DFT results

HSE06 on r2SCAN+rVV10 geometries gives zinc blende Al0.75Sc0.25N with Si on 18.8% of the cation sites and compensating vacancies on 6.25% of the cation sites (stress-free, one quasi-random Al24Sc12Si9N48 cell) (remark: not checked against measurements) an energy above the wurtzite phase of 71.1 meV per formula unit.

r2SCAN predicts that wurtzite Al0.67Sc0.33N with B on 8.33% of the cation sites ((0001) film at -2% biaxial strain, one quasi-random Al28Sc16B4N48 cell) (remark: the same calculation in r2SCAN+rVV10 missed its lab check) has a kt² of 8.1 %.

LDA gives Y-substituted polar orthorhombic ZrO2 with Y on 6.25% of cation sites and 1.56% of the O sites vacant to compensate it (film orientation (111), -1% biaxial strain, Zr30Y2O63 simulation cell, one quasi-random structure) (remark: not checked against measurements) a calculated energy band gap (counting any defect levels) of 3.29 eV.

PBEsol ΔSCF on r2SCAN+rVV10 geometries gives an In atom (in C2H8HfInO3; bonded to 2 C and 2 O) of the adsorbed product of the step Hf-O-H* + InMe3 → Hf-O-InMe2* + CH4 (earlier: HfCl4 binds at O-H and loses Cl as HCl, then H2O replaces the grafted group's Cl with OH, releasing HCl (three times)) on SiO2(101) (α-cristobalite, single SiOH: 4.9 nm⁻²) (0.61 nm⁻² coverage) (remark: its lab check passed, but had no case like this; its calibration, in a metal, may not carry over; the product may have lower forms) an In 3d5/2 binding energy (referenced to the vacuum level of the adsorbate-free surface, calibrated to one measured line) of 450.51 eV.

r2SCAN + transition-state theory with a kT/h prefactor gives the •Ga≡N3 defect near the Al2O3/Al0.25Ga0.75N(0001) interface (0.9 Å into the Al0.25Ga0.75N from interface 1, the Ga face, (0001), of Al0.25Ga0.75N against Al2O3, total charge 0, reaction: Ga• + NH3 → Ga-NH2 + H) (remark: one path at one site in one model; the released atom ends up bonded, not free; not checked against measurements) a log10 of the ZPE-corrected reverse rate constant in s⁻¹ at 125 °C of 8.1 and a log10 of the ZPE-corrected reverse rate constant in s⁻¹ at 400 °C of 10.3.

HSE06 gives Cu(i) in 4H-SiC [P63mc] (4H, q = +1) (remark: from a small supercell, whose images affect the defect strongly) a d_Cu–C (4 nearest C) of 1.96 Å, a k_stretch(Cu–C) for the 4 nearest C atoms of 10.2 eV/Å², a d_Cu–Si (6 nearest Si) of 2.29 Å and a k_stretch(Cu–Si) for the 6 nearest Si atoms of 6.0 eV/Å².

LAK on r2SCAN geometries gives a Zn atom (bonded to 4 O; 3.98 Å from the defect) at interstitial H (charge +1; as a hydroxyl; nearest metals Zn at 2.5 Å, Zn at 2.5 Å, Zn at 2.6 Å, Zn at 2.6 Å and Zn at 2.6 Å) in amorphous In-Zn mixed oxide with a molar In-to-Zn ratio of 1:3 (remark: such values missed their lab check; a learned potential made the glass; includes a lasting rearrangement of the glass) a ⁶⁷Zn quadrupole coupling C_Q (eQV_zz/h) of 24.4 MHz.

rev-vdW-DF2 on r2SCAN+rVV10 geometries predicts that one Zn atom on defect-free freestanding single-layer 1T-HfS2 (remark: not checked against measurements; may not be converged) has a barrier to cross the sheet from its landing position of 3.42 eV.

transition-state theory on rev-vdW-DF2//r2SCAN+rVV10 gives (cyclopentadienyl)trimethoxohafnium adsorbed on a full inhibitor layer of butanethiol (bound by BuSH → C4H9* + S* + ½ H2; 2.7 per nm²) on bare W(110) slab (surface cell area 1.48 nm², p = 10 Pa) (remark: not checked against measurements; with estimated vibrations) a log10(equilibrium coverage) of the molecularly adsorbed species at 250 °C, as a fraction of sites and with reactions neglected of -8.0.

r2SCAN+rVV10 gives the reaction MoOF4 → MoF4* + O* on bare Ru(0001) (1.01 nm² cell) (remark: a structure isn't fully relaxed; an unconfirmed saddle) a Mo–O separation at the saddle point for the bond that breaks of 2.13 Å and a lower bound on ν_imag of the transition state of 42 1/cm.

r2SCAN-D4//ωB97X-D3(BJ) predicts that RuO(g) + e⁻ → Ru(g) + O⁻(g) (remark: not checked against measurements; an atom's spin-orbit lowering may be too small) has a 0 K thermochemical threshold energy of 3.75 eV.

ωB97M-V/SMD//B3LYP-D4 gives the aqueous cleavage of the Si-Si bond of SiF-Si across the dimer of a nine-atom cage cut from Si(100) and capped with H (a cluster model of silicon) by F⁻ (associative attack at 1 molar etchant, with 3 more water molecules included explicitly) (remark: this method missed its lab check) a gas-phase electronic energy term in the Gibbs free energy barrier ΔG‡ at 25 °C of -126.8 kJ mol⁻¹, a continuum solvation contribution to the Gibbs energy of activation at 25 °C of 104.4 kJ mol⁻¹, a zero-point energy contribution to the Gibbs free energy of activation at 25 °C of -0.7 kJ mol⁻¹, a thermal enthalpy correction to ΔG‡ (excluding ZPE) at 25 °C of -4.3 kJ mol⁻¹ and a −TΔS contribution to ΔG‡ at 25 °C of 67.6 kJ mol⁻¹.

scalar-relativistic LDA predicts that an isolated Rb⁰–In⁰ atom pair (most stable electronic state found, E = 0 for the dissociated atoms) (remark: not checked against measurements) has a pair potential V(r) at r = 0.7 Å of 909.5 eV, a pair potential V(r) at r = 0.8 Å of 552.5 eV, a pair potential V(r) at r = 0.9 Å of 338.8 eV, a pair potential V(r) at r = 1 Å of 214.4 eV, a pair potential V(r) at r = 1.1 Å of 140.4 eV and a pair potential V(r) at r = 1.2 Å of 94.33 eV.

r2SCAN ΔSCF on r2SCAN+rVV10 geometries gives a C atom (bonded to H, N and C, and to Mo of the surface; one of 2 alike) of intact adsorbed 1,3-dimethylimidazol-2-ylidene on Mo(110) (clean surface) (0.89 nm⁻² coverage) (remark: not checked against measurements) a core-level C 1s binding-energy shift (relative to C bonded to H, C and N in gaseous IMe, after adding the adsorbate-free surface's work function) of -1.12 eV, an initial-state part of the C 1s shift (relative to C bonded to H, C and N in gaseous IMe, after adding the adsorbate-free surface's work function) of 1.93 eV and a final-state (screening) part of the C 1s shift (relative to C bonded to H, C and N in gaseous IMe, after adding the adsorbate-free surface's work function) of -3.05 eV.

B2GP-PLYP-D3(BJ)//ωB97X-D3(BJ) predicts that Cl atom elimination from RuCl(OH) upon gas-phase electron capture to leave the Ru(OH)⁻ anion (remark: not checked against measurements; a ground state's spin is unsure) has a 0 K thermochemical threshold energy of 3.20 eV.

PBEsol predicts that Mo_3/ML-MoS2 (ML = monolayer) (no reaction with the surface) (remark: the same calculation in r2SCAN+rVV10 missed its lab check; the flat form isn't level) has an energy of the heaped or upright form less the flat-lying form of 0.29 eV.

LDA on r2SCAN+rVV10 geometries gives a shorted metal-ferroelectric-metal structure of Pca2_1 Hf0.5Zr0.5O2(001) with Mo(110) as top and bottom electrodes (8 cation planes thick, ordered alloy, bcc Mo strained to fit the film, abrupt single-domain model, polarization counted from cubic fluorite, with Ti in place of all the outermost cations at its top interface) (remark: not checked against measurements) an interface-averaged electron Schottky barrier in the up-polarized state minus that in the down-polarized state of 0.43 eV and a Eup − E_down per unit area of -0.60 J/m^2.

HSE06 (partly with r2SCAN force constants) + T-matrix and Boltzmann transport gives a vacancy on Ge's site in zinc-blende GeSi [F-43m] (ordered model, charge +2, no free-carrier scattering, 1e20 defects/cm³) (remark: the same calculation in r2SCAN missed its lab check on dopants that give free carriers; from a small supercell, whose images affect the defect strongly; the real, disordered material conducts heat much less well; a lower structure may have been missed; this charge state may not be the stable one; rough, as an atom is too loosely held to be harmonic) an average rate of phonon scattering by defects at 0.5 THz of 0.43 ns⁻¹, an average rate of phonon scattering by defects at 1 THz of 16 ns⁻¹, an average rate of phonon scattering by defects at 1.5 THz of 650 ns⁻¹, an average rate of phonon scattering by defects at 2 THz of 99 ns⁻¹, an average rate of phonon scattering by defects at 3 THz of 100 ns⁻¹ and an average rate of phonon scattering by defects at 4 THz of 120 ns⁻¹.

r2SCAN+rVV10 predicts that a free-standing HfO2 slab (parent phase: polar orthorhombic Pca21, orientation: (101), cation layers: 8) (polar axis ∥ c, 1×2 cell (73 Å²), OH⁻ adsorption on the (+) face and H⁺ adsorption on the (−) face, 1 each per cell) (remark: not checked against measurements) has an ECN of cation layer 7 from the P+ surface of 6.3 and an ECN of cation layer 8 from the P+ surface of 5.0.

r2SCAN gives La on Hf's site in a stack of amorphous HfO2 and amorphous SiO2 between TiN(001) electrodes with 1.7 more O per nm² (site 2.9 Å from the electrode's outer plane (interface 1, amorphous HfO2), 1 N + 6 O neighbours, 8.6×10¹³ /cm²) (remark: one site in one model; includes a wider rearrangement of the stack; not checked against measurements) a ΔE_form (Fermi level of the electrode, dhcp La and hcp Hf reference phases) of 0.81 eV.

PBE0-D3(BJ)//ωB97X-D3(BJ) predicts that the W(OH) + Cl⁻ channel of DEA to gaseous WCl(OH) (remark: not checked against measurements; a ground state's spin is unsure) has a 0 K thermochemical threshold energy of 1.32 eV.

r2SCAN gives the 13 O atoms (those within 4 Å of the defect) at an O vacancy (charge +2; the missing O was bonded to 1 In and 2 Ga; nearest metals Ga at 1.9 Å, Ga at 2.2 Å, In at 2.3 Å, Zn at 2.8 Å and Zn at 2.9 Å) in amorphous InGaZnO4 (remark: not checked against measurements; a learned potential made the glass; without the cell's charged background, about 0.2 eV higher per unit of positive charge) a mean O 1s binding energy shift in the initial-state approximation, relative to the same atoms without the defect of 0.19 eV.

LAK on r2SCAN geometries gives a Zn atom (bonded to 5 O; 3.78 Å from the defect) at interstitial H (charge -1; as H on metal; nearest metals Zn at 1.7 Å, Zn at 1.8 Å, Zn at 2.2 Å, Zn at 2.7 Å and Zn at 2.9 Å) in amorphous In-Ga-Zn-O (In:Ga:Zn = 1:1:4) (remark: such values missed their lab check; a learned potential made the glass; usually not the lowest form at this charge) a ⁶⁷Zn quadrupole coupling C_Q (eQV_zz/h) of 27.9 MHz.

B2GP-PLYP-D3(BJ)//ωB97X-D3(BJ) predicts that the gas-phase dissociative ionization e⁻ + MoCpMe → MoCp⁺ + CH3 + 2 e⁻ (remark: not checked against measurements) has a 0 K thermochemical threshold energy of 8.79 eV.

r2SCAN on r2SCAN+rVV10 geometries predicts that intact adsorbed MoCl5 on Ir(111) (clean surface) (0.98 nm⁻² coverage) (remark: may be in another magnetic state) has a post-adsorption work function φ of 5.83 eV.

LDA on PBEsol geometries predicts that vacancies created by randomly removing Ru atoms in RuSi [Pm-3m] (defect-to-lattice-site ratio 2.8:100, corresponding to 6% of the ruthenium positions) has a density of states at the Fermi level of 0.21 states/(eV atom).

PW6B95-D3(BJ)//ωB97X-D3(BJ) predicts that gaseous Ni(C2H5)Cp has a spin-splitting energy E(S = 1) − E(S = 0) of 7.5 kJ mol⁻¹.

r2SCAN with spin–orbit coupling gives Mg2Au [Pnma] (geometry optimized at the r²SCAN level, axis convention b < a < c) a G/A (ballistic) across (001) of 0.660 ×10¹⁵ S/m², a G/A (ballistic) across (100) of 0.615 ×10¹⁵ S/m², a G/A (ballistic) across (010) of 0.651 ×10¹⁵ S/m², a G/A (ballistic) across (110) of 0.673 ×10¹⁵ S/m², a G/A (ballistic) across (101) of 0.608 ×10¹⁵ S/m² and a G/A (ballistic) across (011) of 0.674 ×10¹⁵ S/m².

PBEsol on HSE06 geometries predicts that the As(Si)–Vac(Si) center in c-Si (charge 0, spin 1/2, about Cs symmetry, nucleus: As with 3 Si at 2.40 to 2.41 Å, part of the defect, 3.75 Å from the atom with the most spin) has an arsenic-75 quadrupolar coupling constant CQ of -75.9 MHz and an atomic spin population (Voronoi partitioning) of 0.013 electrons.

LAK gives interstitial O in a stack of amorphous HfO2 between Pt(111) electrodes (1.9 Å from the electrode's outer plane at interface 2, 9.9×10¹³ per cm²) (remark: one site in one model; includes a wider rearrangement of the stack; run without spin; not checked against measurements) a formation energy with the electron reservoir at the electrode Fermi level and O2 molecules as the atomic reservoir of -1.46 eV.

B2GP-PLYP-D3(BJ)//ωB97X-D3(BJ) predicts that the SnBr2 + Br channel of gas-phase SnBr3 dissociation (remark: not checked against measurements) has a bond dissociation energy (BDE) at 0 K of 1.39 eV.

rev-vdW-DF2 predicts that adsorbed NHNH on Cu(111) (remark: this method missed its lab check on binding energies) has a harmonic Gibbs free energy of adsorption at 10 Pa and 200 °C of 0.28 eV, a harmonic Gibbs free energy of adsorption at 10 Pa and 300 °C of 0.53 eV and a harmonic Gibbs free energy of adsorption at 10 Pa and 400 °C of 0.77 eV.